{"compound": "purple gold (AuAl2)", "space_group": "Fm-3m, no. 225", "system": "vacancy-mediated Cd diffusion, Al sublattice, paired with V_Al, rich limits at the elemental references or the onset of spontaneous vacancy formation, other compounds not considered", "method": "optB86b-vdW on r2SCAN geometries", "remark": "the same calculation in r2SCAN missed its lab check; diffusion in real samples may be far faster", "Au-rich activation energy for diffusion via equilibrium vacancies [eV]": 1.93, "Al-rich activation energy for diffusion via equilibrium vacancies [eV]": 2.59}
{"compound": "zirconium (Zr)", "space_group": "P63/mmc, no. 194", "system": "vacancy-mediated Sb diffusion, substitutional on the Zr site, paired with V_Zr", "method": "optB86b-vdW on r2SCAN geometries", "remark": "the same calculation in r2SCAN missed its lab check on differences between solutes", "Ea for diffusion, equilibrium cv [eV]": 2.96, "activation energy of diffusion at a fixed vacancy concentration [eV]": 0.79}
{"compound": "Ti2CN", "space_group": "I41/amd, no. 141", "system": "vacancy-mediated Na diffusion, ordered alloy, substitutional on the Ti site, paired with a Ti vacancy", "method": "RPBE on r2SCAN geometries", "remark": "the same calculation in r2SCAN missed its lab check; diffusion in real samples may be far faster", "activation energy for diffusion including the vacancy formation energy relative to bulk titanium [eV]": 9.16}
{"compound": "Ni2Al3", "space_group": "P-3m1, no. 164", "system": "vacancy-mediated Ca diffusion, Al sublattice, paired with V_Al, rich limits at the elemental references or the onset of spontaneous vacancy formation, other compounds not considered", "method": "RPBE on r2SCAN geometries", "remark": "the same calculation in r2SCAN missed its lab check; diffusion in real samples may be far faster", "Ni-rich activation energy for diffusion via equilibrium vacancies [eV]": 2.29, "Al-rich activation energy for diffusion via equilibrium vacancies [eV]": 3.28}
{"compound": "trimolybdenum silicide (Mo3Si)", "space_group": "Pm-3n, no. 223", "system": "vacancy-mediated Ir diffusion, Mo sublattice, paired with V_Mo, rich limits at the elemental references or the onset of spontaneous vacancy formation, other compounds not considered", "method": "PBEsol on r2SCAN geometries", "remark": "the same calculation in r2SCAN missed its lab check; an upper bound; diffusion in real samples may be far faster", "Mo-rich activation energy for diffusion via equilibrium vacancies [eV]": 4.48, "Si-rich activation energy for diffusion via equilibrium vacancies [eV]": 3.98}
{"compound": "titanium diboride (TiB2)", "space_group": "P6/mmm, no. 191", "system": "vacancy-mediated Sc diffusion, Ti sublattice, paired with V_Ti, rich limits at the elemental references or the onset of spontaneous vacancy formation, other compounds not considered", "method": "PBEsol on r2SCAN geometries", "remark": "the same calculation in r2SCAN missed its lab check; may not be converged with the cell's size; diffusion in real samples may be far faster", "Ti-rich activation energy for diffusion via equilibrium vacancies [eV]": 11.88, "B-rich activation energy for diffusion via equilibrium vacancies [eV]": 8.50}
{"compound": "Os", "space_group": "P63/mmc", "system": "Nb migration by the vacancy mechanism, on Os's site, paired with a vacancy of Os", "method": "RPBE on r2SCAN geometries", "remark": "the same calculation in r2SCAN missed its lab check on differences between solutes", "Ea for diffusion, equilibrium cv [eV]": 5.88, "activation energy of diffusion at a fixed vacancy concentration [eV]": 2.81}
{"compound": "molybdenum mononitride (MoN)", "space_group": "Pnma, no. 62", "system": "vacancy-mediated Sc diffusion, replacing molybdenum, paired with a molybdenum vacancy, axes b < c < a, rich limits from the pure elements or spontaneous vacancy formation, competing compounds not considered", "method": "optB86b-vdW on r2SCAN geometries", "remark": "the same calculation in r2SCAN missed its lab check; the perfect host can distort, which makes this less sure; a structure wasn't relaxed in its final electronic state; diffusion in real samples may be far faster", "Mo-rich activation energy for diffusion via equilibrium vacancies [eV]": 3.80, "N-rich activation energy for diffusion via equilibrium vacancies [eV]": 2.73}